First-principles data

La2Pd4Si3P in P4mm was studied in r²SCAN, where its resistivity at 300 K of a square wire 8 nm wide in r2SCAN, with any correction for spin-orbit coupling equals 25.2 μΩ cm, its Drude lifetime of the electrons at 300 K in r2SCAN, with any correction for spin-orbit coupling equals 9.4 fs, its phonon-limited resistivity at 77 K by Ziman's formula in r2SCAN, with any correction for spin-orbit coupling equals 4.16 μΩ cm, its plasma energy in r2SCAN, with any correction for spin-orbit coupling equals 4.64 eV, its rise of the phonon-limited resistivity with temperature at 300 K equals 0.363 % per K and its ratio of the highest to the lowest resistivity by direction in r2SCAN, with any correction for spin-orbit coupling equals 2.02.
ZrSc4N5 in I4/m (spin-orbit: if heavy) was studied in r²SCAN, where its resistivity at 300 K of a square wire 8 nm wide in r2SCAN, with any correction for spin-orbit coupling equals 28.4 μΩ cm.
Zr4ScN in C2/c was studied in r²SCAN, where its resistivity at 300 K of a square wire 8 nm wide in r2SCAN, with any correction for spin-orbit coupling equals 181.0 μΩ cm, its Drude lifetime of the electrons at 300 K in r2SCAN, with any correction for spin-orbit coupling equals 7.9 fs, its phonon-limited resistivity at 77 K by Ziman's formula equals 22.23 μΩ cm, its plasma energy in r2SCAN, with any correction for spin-orbit coupling equals 2.02 eV, its rise of the phonon-limited resistivity with temperature at 300 K in r2SCAN, with any correction for spin-orbit coupling equals 0.371 % per K and its ratio of the highest to the lowest resistivity by direction in r2SCAN, with any correction for spin-orbit coupling equals 1.86.
Mo2VC2 in R-3m was studied in r²SCAN, where its resistivity at 300 K of a square wire 8 nm wide in r2SCAN, with any correction for spin-orbit coupling equals 32.3 μΩ cm, its Drude lifetime of the electrons at 300 K in r2SCAN, with any correction for spin-orbit coupling equals 6.3 fs, its phonon-limited resistivity at 77 K by Ziman's formula in r2SCAN, with any correction for spin-orbit coupling equals 3.21 μΩ cm, its plasma energy in r2SCAN, with any correction for spin-orbit coupling equals 5.14 eV, its rise of the phonon-limited resistivity with temperature at 300 K in r2SCAN, with any correction for spin-orbit coupling equals 0.409 % per K and its ratio of the highest to the lowest resistivity by direction in r2SCAN, with any correction for spin-orbit coupling equals 2.08.
Within r²SCAN, La2Rh2Ge in C2/c is found to have a resistivity at 300 K of a square wire 8 nm wide in r2SCAN, with any correction for spin-orbit coupling of 173.1 μΩ cm, a Drude lifetime of the electrons at 300 K in r2SCAN, with any correction for spin-orbit coupling of 3.8 fs, a phonon-limited resistivity at 77 K by Ziman's formula in r2SCAN, with any correction for spin-orbit coupling of 44.85 μΩ cm, a plasma energy in r2SCAN, with any correction for spin-orbit coupling of 2.53 eV, a rise of the phonon-limited resistivity with temperature at 300 K in r2SCAN, with any correction for spin-orbit coupling of 0.341 % per K and a ratio of the highest to the lowest resistivity by direction of 1.67.
In2CuCa in Cmcm was studied in r²SCAN, where its resistivity at 300 K of a square wire 8 nm wide in r2SCAN, with any correction for spin-orbit coupling equals 31.0 μΩ cm, its Drude lifetime of the electrons at 300 K equals 16.0 fs, its phonon-limited resistivity at 77 K by Ziman's formula in r2SCAN, with any correction for spin-orbit coupling equals 2.85 μΩ cm, its plasma energy in r2SCAN equals 4.54 eV, its rise of the phonon-limited resistivity with temperature at 300 K in r2SCAN, with any correction for spin-orbit coupling equals 0.349 % per K and its ratio of the highest to the lowest resistivity by direction in r2SCAN, with any correction for spin-orbit coupling equals 1.30.
B2 PdAl in Pm-3m was studied in r²SCAN, where its resistivity at 300 K of a square wire 8 nm wide in r2SCAN, with any correction for spin-orbit coupling equals 18.5 μΩ cm, its Drude lifetime of the electrons at 300 K in r2SCAN, with any correction for spin-orbit coupling equals 9.6 fs, its phonon-limited resistivity at 77 K by Ziman's formula equals 1.38 μΩ cm, its plasma energy in r2SCAN, with any correction for spin-orbit coupling equals 8.29 eV, its rise of the phonon-limited resistivity with temperature at 300 K in r2SCAN, with any correction for spin-orbit coupling equals 0.355 % per K and its ratio of the highest to the lowest resistivity by direction in r2SCAN, with any correction for spin-orbit coupling equals 1.00.
Zr4SiC2 in Cmcm was studied in r²SCAN, where its resistivity at 300 K of a square wire 8 nm wide in r2SCAN, with any correction for spin-orbit coupling equals 47.8 μΩ cm, its Drude lifetime of the electrons at 300 K in r2SCAN, with any correction for spin-orbit coupling equals 10.2 fs, its phonon-limited resistivity at 77 K by Ziman's formula equals 4.79 μΩ cm, its plasma energy in r2SCAN, with any correction for spin-orbit coupling equals 3.17 eV, its rise of the phonon-limited resistivity with temperature at 300 K in r2SCAN, with any correction for spin-orbit coupling equals 0.419 % per K and its ratio of the highest to the lowest resistivity by direction in r2SCAN, with any correction for spin-orbit coupling equals 1.89.
NiMg4Li3 in P4/mmm (spin-orbit: if heavy) was studied in r²SCAN, where its resistivity at 300 K of a square wire 8 nm wide in r2SCAN, with any correction for spin-orbit coupling equals 20.5 μΩ cm.
Within r²SCAN, Ag4SrGe2 in Cmmm is found to have a resistivity at 300 K of a square wire 8 nm wide in r2SCAN, with any correction for spin-orbit coupling of 20.6 μΩ cm, a Drude lifetime of the electrons at 300 K in r2SCAN, with any correction for spin-orbit coupling of 9.6 fs, a phonon-limited resistivity at 77 K by Ziman's formula in r2SCAN, with any correction for spin-orbit coupling of 3.10 μΩ cm, a plasma energy in r2SCAN, with any correction for spin-orbit coupling of 5.70 eV, a rise of the phonon-limited resistivity with temperature at 300 K in r2SCAN, with any correction for spin-orbit coupling of 0.348 % per K and a ratio of the highest to the lowest resistivity by direction of 1.80.
Within r²SCAN, ZrGe in Cmcm (spin-orbit: if heavy) is found to have a resistivity at 300 K of a square wire 8 nm wide in r2SCAN, with any correction for spin-orbit coupling of 44.6 μΩ cm.
Within r²SCAN, Ti5Si3 in P63/mcm is found to have a resistivity at 300 K of a square wire 8 nm wide in r2SCAN, with any correction for spin-orbit coupling of 38.5 μΩ cm, a Drude lifetime of the electrons at 300 K of 16.2 fs, a phonon-limited resistivity at 77 K by Ziman's formula in r2SCAN, with any correction for spin-orbit coupling of 4.91 μΩ cm, a plasma energy in r2SCAN of 2.56 eV, a rise of the phonon-limited resistivity with temperature at 300 K in r2SCAN, with any correction for spin-orbit coupling of 0.392 % per K and a ratio of the highest to the lowest resistivity by direction in r2SCAN, with any correction for spin-orbit coupling of 2.08.